* wurtzite AlN [P6$_{3}$mc], C atom occupying a N lattice site next to a Be atom occupying an Al lattice site, charge +1, spin 1/2, about Cs symmetry, nucleus: Al with 3 N at 1.85 to 1.91 Å and 1 C at 2.23 Å, 2.23 Å from the atom with the most spin, mean of 2 alike: DD-PBE0 on HSE06 geometries (remark: this charge is never the stable one; the isotropic part lacks core polarization) ²⁷Al isotropic hyperfine coupling constant 55.9 MHz, ²⁷Al dipolar hyperfine coupling b (A$_{∥}$ = a$_{iso}$ + 2b) 10.3 MHz
* α-Al2O3 [R-3c], Pt on Al's site, charge -1, spin 1, about C3 symmetry, nucleus: Al with 6 O at 1.89 to 1.95 Å, 2.71 Å from the atom with the most spin: DD-PBE0 on HSE06 geometries (remark: the isotropic part lacks core polarization) ²⁷Al isotropic hyperfine coupling constant -3.31 MHz, ²⁷Al dipolar hyperfine coupling b (A$_{∥}$ = a$_{iso}$ + 2b) 0.67 MHz